BCCoY (P4/nmm, No. 129) by r2SCAN => hyperbolic bandwidth 0.00 eV, ⟨ε2^inter⟩ (800–2500 nm) 27
Y4N3 (R-3m) by r²SCAN+rVV10 => hyperbolic bandwidth 0.15 eV, ⟨ε2^inter⟩ (800–2500 nm) 20